DFT results

DFT-r2SCAN gives defect chalcopyrite ZnAl₂Se₄ an optical dielectric constant calculated with r2SCAN of 5.71.
r²SCAN+rVV10 gives Zn5Te4Se (Imm2) a formation energy from the elements of -0.6 eV per atom.
DFT-r2SCAN predicts that the (10-10) surface of TiP-type ZrAs (P63/mmc) has a WF of 4.1 eV.
r²SCAN+rVV10 gives CsPd₂Sb (Pmmn) a 633 nm reflectivity contrast between light polarizations of 36 points.
DFT-r2SCAN gives Pd2Si (I4/mmm) a bulk modulus of 176 GPa.
DFT-r2SCAN predicts that Sr₃Ac₂Ge₄ (P2₁/c) has a D_calc of 5.98 g/cm3, a decomposition energy (negative if stable) of -23 meV per atom and a cohesive energy of 3.90 eV per atom.
r²SCAN with independent particles and HSE06's gap, where absorption reaches 1 per μm predicts that YCrO₃ (Pnma) (remark: by direct transitions alone, 0.23 eV above the indirect gap) has a photon energy at which the absorption coefficient reaches 1 μm⁻¹ of 4.66 eV.
DFT-r2SCAN gives a (101)-oriented Na₄SnO₄ surface (P1̄) a surface energy γ of 0.6 J/m².